DFT results

the surface reaction NH_ads + O_ads → OH_ads + N_ads on Ru(0001) was studied in RPBE//rev-vdW-DF2, where its energy barrier measured from the isolated adsorbed reactants equals 1.67 eV. Al(CH3)3F* + MoO2F* → Al(CH3)2F* + MoO2(CH3)F* on Mo(110) was studied in RPBE//rev-vdW-DF2 (remark: close to its periodic image, so may depend on the cell's size; only an estimate, as no saddle converged), where its energy barrier measured from the isolated adsorbed reactants equals 0.29 eV. the reaction BH3* + Cl* → BH2* + HCl* on Rh(111) precovered with 6.0 Cl per nm² (1.01 nm² cell) was studied in rev-vdW-DF2 (remark: this method missed its lab check on clean surfaces' barriers; the barrier may be too high, as the path starts above the reactants' lowest state; the layer rearranges into a higher form than its reference, and a lower one may exist; only an estimate, as no saddle converged), where its energy barrier measured from the isolated adsorbed reactants equals 1.13 eV and its reverse Ea relative to isolated adsorbed products equals 0.82 eV. Within rev-vdW-DF2, the reaction Ir(C2H4)2(Cp)* + H* → Ir(C2H4)2* + CpH* on Ir(211) (remark: this method missed its lab check; the path may rise further; a lower path, on which other bonds change too, may exist; only an estimate, as no saddle converged) is found to have an energy barrier measured from the isolated adsorbed reactants of 1.03 eV.